{"formula": "a shorted capacitor of tetragonal (P4mm) PbZr0.5Ti0.5O3 (001) between Co-ended CoAl(001) electrodes", "case": "16 cation planes thick, ending in (Zr,Ti)O2 below and PbO above, ordered alloy, CsCl-type CoAl strained to fit the film, abrupt single-domain model, polarized toward the top interface, at the interface that the polarization points away from", "xc": "r2SCAN+rVV10", "remark": "not checked against measurements", "areal density of Ti(film)–Co(electrode) contacts [per nm²]": 12.6, "d_min(Ti_film–Co_electrode) [Å]": 2.89, "avg. contact length, film Ti to electrode Co [Å]": 2.97, "areal density of Zr(film)–Al(electrode) contacts [per nm²]": 3.1, "d_min(Zr_film–Al_electrode) [Å]": 3.44, "avg. contact length, film Zr to electrode Al [Å]": 3.44}